Task: estimate the harmonic transition-state theory on optB88-vdW//rev-vdW-DF2 result for the elementary step CH<sub>3</sub>NC(CH<sub>3</sub>)NCH<sub>2</sub>* + O* → CH<sub>3</sub>NC(CH<sub>3</sub>)NCH* + OH* on Ru(0001) (remark: the same calculation in rev-vdW-DF2 missed its lab check on barriers).
Answer: log10 of the forward rate constant in s⁻¹ (200 °C, per site at unit coverages) -2.4, log10 of the forward rate constant in s⁻¹ (300 °C, per site at unit coverages) 0.4, log10 of the forward rate constant in s⁻¹ (400 °C, per site at unit coverages) 2.4 and log10 of the backward rate constant in s⁻¹ (300 °C, per site at unit coverages) 4.9